Y₅Ir₄Ag (space group No. 123), Mössbauer hyperfine parameters of 193Ir by r2SCAN -> average Mössbauer isomer shift (IS) referenced to iridium metal 1.50 mm/s
TaNb₄Ir₅ (space group No. 123), Mössbauer hyperfine parameters of 193Ir by r2SCAN -> average Mössbauer isomer shift (IS) referenced to iridium metal 1.06 mm/s
Ir₂Ga (space group No. 10), Mössbauer hyperfine parameters of 193Ir by r2SCAN -> average Mössbauer isomer shift (IS) referenced to iridium metal -0.57 mm/s
La₆CoRhIr₂ (space group No. 146), Mössbauer hyperfine parameters of 193Ir by r2SCAN -> average Mössbauer isomer shift (IS) referenced to iridium metal 3.39 mm/s
TiTa₂Ir₃ (space group No. 65), Mössbauer hyperfine parameters of 193Ir by r2SCAN -> average Mössbauer isomer shift (IS) referenced to iridium metal 1.04 mm/s
FeIr₅ (space group No. 65), Mössbauer hyperfine parameters of 193Ir by r2SCAN -> average Mössbauer isomer shift (IS) referenced to iridium metal 0.25 mm/s
Zr₂CoIrBi₂ (space group No. 6), Mössbauer hyperfine parameters of 193Ir by r2SCAN -> average Mössbauer isomer shift (IS) referenced to iridium metal 0.38 mm/s
ZrIr₄Si₂ (space group No. 62), Mössbauer hyperfine parameters of 193Ir by r2SCAN -> average Mössbauer isomer shift (IS) referenced to iridium metal -0.23 mm/s
Sr₂Ir₂In₃Sn (space group No. 8), Mössbauer hyperfine parameters of 193Ir by r2SCAN -> average Mössbauer isomer shift (IS) referenced to iridium metal 0.16 mm/s
Ba₂Ir₃PtSb₄ (space group No. 115), Mössbauer hyperfine parameters of 193Ir by r2SCAN -> average Mössbauer isomer shift (IS) referenced to iridium metal -0.38 mm/s
La3Ir7Ga2 (space group R-3m), 193Ir Mössbauer spectrum by r2SCAN -> average Mössbauer isomer shift (IS) referenced to iridium metal 0.62 mm/s
Ca₂TaIr₄Ge₃ (space group No. 115), Mössbauer hyperfine parameters of 193Ir by r2SCAN -> average Mössbauer isomer shift (IS) referenced to iridium metal 0.48 mm/s